DFT results

r2SCAN meta-GGA gives orthorhombic La₄PdGe₃ (lanthanum palladium germanide) (Pmm2) a normalized volume derivative of the magnetic moment, (V/M)(dM/dV) of -1.16 and an inverse volume compressibility of 62.7 GPa. r2SCAN meta-GGA gives tetragonal Cr-Pd-Zn compound Cr₃Pd₁₂Zn (P4/mmm) a normalized volume derivative of the magnetic moment, (V/M)(dM/dV) of 0.57 and an inverse volume compressibility of 169 GPa. r2SCAN meta-GGA predicts that GdPtAs (P63/mmc) has a normalized volume derivative of the magnetic moment, (V/M)(dM/dV) of 0.09 and an inverse volume compressibility of 111 GPa. r2SCAN meta-GGA predicts that Ti3FeRu4 (P4/mmm) has a normalized volume derivative of the magnetic moment, (V/M)(dM/dV) of 0.51 and an inverse volume compressibility of 227 GPa. r2SCAN meta-GGA predicts that rhombohedral B2 C1 Ce1 (R3̄m) has a normalized volume derivative of the magnetic moment, (V/M)(dM/dV) of 4.59 and an inverse volume compressibility of 154 GPa. r2SCAN meta-GGA predicts that tetragonal Pd-Ni-Al compound Pd₂NiAl (I4/mmm) has a normalized volume derivative of the magnetic moment, (V/M)(dM/dV) of 3.50 and an inverse volume compressibility of 183 GPa. r2SCAN meta-GGA predicts that tetragonal Fe-Pd compound FePd₇ (I4/mmm) has a normalized volume derivative of the magnetic moment, (V/M)(dM/dV) of 0.16 and an inverse volume compressibility of 185 GPa. r2SCAN meta-GGA gives cubic Hf-Co-Ir-Zn compound HfCoIrZn (F4̄3m) a normalized volume derivative of the magnetic moment, (V/M)(dM/dV) of 2.79 and an inverse volume compressibility of 178 GPa. r2SCAN meta-GGA gives monoclinic Ni-Cu-Zn compound Ni₄Cu₂Zn (C2/m) a normalized volume derivative of the magnetic moment, (V/M)(dM/dV) of 2.46 and an inverse volume compressibility of 187 GPa. r²SCAN+rVV10 gives hexagonal Y₆MoSb₂ (yttrium molybdenum antimonide) (P6̄2m) a normalized volume derivative of the magnetic moment, (V/M)(dM/dV) of 12.4 and an inverse volume compressibility of 61.0 GPa. r2SCAN meta-GGA gives orthorhombic Sc-Ti-In compound Sc₅TiIn₂ (Amm2) a normalized volume derivative of the magnetic moment, (V/M)(dM/dV) of 0.13 and an inverse volume compressibility of 71.4 GPa. r2SCAN meta-GGA gives orthorhombic V-Co-Rh compound V₂Co₃Rh₃ (Pmmm) a normalized volume derivative of the magnetic moment, (V/M)(dM/dV) of 1.97 and an inverse volume compressibility of 215 GPa.